* Sr₃ZrTi₂O₉ (P4/mmm): rigid-ion Morse (force field) lowest optical phonon frequency at Γ (imaginary shown as negative) 87.73 cm-1
* GeTi3O8 (P312): rigid-ion Morse (force field) (remark: doubtful) lowest optical phonon frequency at Γ (imaginary shown as negative) 12.38 cm-1
* IrSe₂ (P-3m1), biaxial ε∥ = -1.2%, (0001) plane: PBE+D3(BJ) lowest optical phonon frequency at Γ (imaginary shown as negative) 159.0 cm-1
* Ba₂AgSb (Fm-3m): DFT (PBE) lowest optical phonon frequency at Γ (imaginary shown as negative) 55.10 cm-1
* ordered Ge₀.₇₅Sn₀.₂₅ (P-4m2): DFT (PBEsol) lowest optical phonon frequency at Γ (imaginary shown as negative) 45.24 cm-1
* NbWO₅ (I4mm): PET-OMat-S (machine-learned potential) lowest optical phonon frequency at Γ (imaginary shown as negative) -300.4 cm-1
* ordered ZnS₀.₅Se₀.₅ (P-4m2): DFT (PBEsol) lowest optical phonon frequency at Γ (imaginary shown as negative) 69.44 cm-1
* BeO (F-43m), +1.6% biaxial strain in the (111) plane, other dimensions held: DFT (PBE) lowest optical phonon frequency at Γ (imaginary shown as negative) 647.8 cm-1, average ε∞ 3.117; vs measured: unstrained BeO (wurtzite, P63mc): electronic permittivity 2.95
* hexagonal ReB₂ (P6₃/mmc), -2% uniaxial strain parallel to [1-100]: PET-OMat-S (machine-learned potential) lowest optical phonon frequency at Γ (imaginary shown as negative) 150.3 cm-1
* sphalerite (ZnS), biaxial ε∥ = -1.2%, (001) plane: DFT (PBE) lowest optical phonon frequency at Γ (imaginary shown as negative) 268.0 cm-1
* HfSe₂, 2D slab: r2SCAN meta-GGA lowest optical phonon frequency at Γ (imaginary shown as negative) 103.3 cm-1
* In₂SiS (R3m): DFT-LDA lowest optical phonon frequency at Γ (imaginary shown as negative) 41.58 cm-1